Computed values

LDA run on BiOTe in I4/mmm finished: N(E) within ~0.2 eV of EF = 0.151 states/eV per atom
HSE12s run on ordered Ge₀.₅Si₃.₅C in R3m finished: N(E) within ~0.2 eV of EF = 0.039 states/eV per atom
revTPSS run on AlC₂Ti in P4/mmm finished: N(E) within ~0.2 eV of EF = 0.520 states/eV per atom, mean Fermi velocity ⟨vF⟩ = 4.359 10⁵ m/s
HISS run on MgY4Zn2Al in R-3m finished: N(E) within ~0.2 eV of EF = 0.583 states/eV per atom
OFR2 run on ordered InAs₀.₂₅P₀.₇₅ in Pm3̄m, +2% [110] uniaxial strain, lateral dimensions fixed finished: N(E) within ~0.2 eV of EF = 0.592 states/eV per atom, energy difference ΔE with respect to the unstrained lattice = 3.095 meV/atom, tension-positive uniaxial stress = 2.451 GPa
r2SCAN-L run on Ca₂NiPdZn in Imm2, at 5 gigapascals finished: N(E) within ~0.2 eV of EF = 0.456 states/eV per atom
MS-PBEl run on Au₂BaGaGe in I4̄m2 finished: N(E) within ~0.2 eV of EF = 0.443 states/eV per atom
HSE06 run on epsilon-Ti2N in P42/mnm, -3% biaxial strain in the (110) plane finished: N(E) within ~0.2 eV of EF = 0.327 states/eV per atom, energy difference ΔE with respect to the unstrained lattice = 38.80 meV/atom, mean in-plane normal stress in the tension-positive convention = -18.37 GPa
PBEsol run on BaSe₂Te in P4mm, ε_biax = +2% in the (001) plane (remark: doubtful: the k-points may have missed a band edge, or a crossing of bands) finished: N(E) within ~0.2 eV of EF = 0.080 states/eV per atom
WC run on Au₂Cu in P4/nmm finished: N(E) within ~0.2 eV of EF = 0.293 states/eV per atom
LDA run on ordered Ge₀.₁₂₅Si₀.₈₇₅ in R3 finished: N(E) within ~0.2 eV of EF = 0.142 states/eV per atom
SCAN run on C₂HfN₂V₃ in P3m1 finished: N(E) within ~0.2 eV of EF = 0.669 states/eV per atom
HSE06 run on Sc2HfAlN in P4/mmm, on the lattice of Sc2TiAlN finished: N(E) within ~0.2 eV of EF = 0.432 states/eV per atom
HSE06 run on C₂HfSiTa₂ in I4mm finished: N(E) within ~0.2 eV of EF = 0.224 states/eV per atom, shear modulus (VRH average) = 119.5 GPa, E_VRH = 298.7 GPa, c11 = 418.4 GPa, c12 = 140.9 GPa, c13 = 93.96 GPa
WC run on CaCuLa₂ in P4/mmm finished: N(E) within ~0.2 eV of EF = 1.312 states/eV per atom
optB88-vdW run on AgAlNiTi in F4̄3m finished: N(E) within ~0.2 eV of EF = 0.580 states/eV per atom, mean Fermi velocity ⟨vF⟩ = 3.221 10⁵ m/s
PBEsol run on Ir₂Ni in Immm finished: N(E) within ~0.2 eV of EF = 1.097 states/eV per atom, mean Fermi velocity ⟨vF⟩ = 3.731 10⁵ m/s, orientationally averaged unscreened plasma frequency = 6.251 eV, directionally averaged resistivity–mean free path product = 5.994 10⁻¹⁶ Ω m²
HSE06 run on SnC6Si in P3m1 finished: N(E) within ~0.2 eV of EF = 0.120 states/eV per atom, shear modulus (VRH average) = 132.5 GPa, E_VRH = 330.8 GPa, c11 = 370.9 GPa, c12 = 101.8 GPa, c13 = 104.7 GPa
r²SCAN run on AlRu₃W₂ in P4/mmm finished: N(E) within ~0.2 eV of EF = 0.766 states/eV per atom, orientationally averaged unscreened plasma frequency = 6.330 eV, basal-plane Drude plasma energy ħω_p = 7.095 eV, Drude plasma energy ħω_p along the c axis = 4.418 eV, directionally averaged resistivity–mean free path product = 7.126 10⁻¹⁶ Ω m², (ρλ)_ab = 5.746 10⁻¹⁶ Ω m²
rev-vdW-DF2 run on Y2Pt3PdGa2 in P3m1 finished: N(E) within ~0.2 eV of EF = 0.498 states/eV per atom
BEEF-vdW run on Ag₃CaSi₂ in P6/mmm, keeping the CaAg₃Ga₂ lattice finished: N(E) within ~0.2 eV of EF = 0.444 states/eV per atom
TASK run on NbS₂Se₂Sn in P6̄m2, at 1.5 gigapascals finished: N(E) within ~0.2 eV of EF = 0.596 states/eV per atom
r2SCAN+SOC run on Sc2CuAl in Amm2 finished: N(E) within ~0.2 eV of EF = 0.799 states/eV per atom, mean Fermi velocity ⟨vF⟩ = 3.099 10⁵ m/s
rSCAN run on Al₂As₃In₂N in Amm2 finished: N(E) within ~0.2 eV of EF = 0.098 states/eV per atom